Calculated properties

At the SCAN level, Sb8SeSTe10 in P-1 (remark: doubtful: it includes the strain energy of another functional's geometry) shows a ΔE_mix vs. C2/m Sb4SeTe5 and C2/m Sb4STe5 of 0.523 meV atom⁻¹.